cubic ZnIr2Hf (Fm-3m), (110) surface, 4.4 Å film; optB86b-vdW; E_vac − E_F 4.6 eV
tetragonal Y4SiSe3 (I4/mmm); DFT (r2SCAN); volume 24 Å3/atom
NiAs-type TiSe (P63/mmc), (11-20) surface, 10.1 Å film; WC (remark: doubtful: it includes the strain energy of another functional's geometry); surface energy γ 1.2 J m⁻²
IrBiO4 (P21/c), (001) surface, 7.3 Å film; DFT (PBEsol); theoretical energy gap 0.0 eV
monoclinic ZnCdGeO4 (Cm), neutral O vacancy (site 2 of 8), 28-atom cell, from the pure elements; DFT (r2SCAN); formation energy 3.3 eV
tetragonal GaFe6Ge (P4/mmm); DFT (PBEsol); magnetization M 1.4 μB/atom
hexagonal AuSrP (P-6m2), (11-20) surface, 4.3 Å film; MACE-MPA-0 (machine-learned potential); surface energy γ 0.8 J m⁻²
tetragonal RhCoBaGe2 (I-4m2), (100) surface, 8.1 Å film; DFT (LDA); density of states within about 0.2 eV of the Fermi energy 0.644 states/eV per atom